First-principles data

compound	system	functional	remark	¹⁷O quadrupolar coupling constant C_Q [MHz]	asymmetry parameter η of the electric field gradient tensor
amorphous InGaZnO4 with a low mass density of 5.24 g cm⁻³	O atom (of a hydroxyl; neighbours Zn at 1.98 Å (which has 4 O), In at 2.15 Å (5 O), In at 2.31 Å (4 O); H at 0.967 Å; 0.97 Å from the defect) at interstitial H (charge -1; as a hydroxyl; nearest metals Zn at 2.5 Å, In at 2.7 Å, In at 2.7 Å, Zn at 3.1 Å and In at 3.3 Å)	LAK on r2SCAN geometries	such values missed their lab check; a learned potential made the glass; it may ionize in a larger cell; metals trap two of the electrons, and in HSE06 such forms are almost never as stable as charge +1; includes a lasting rearrangement of the glass	-6.99	0.25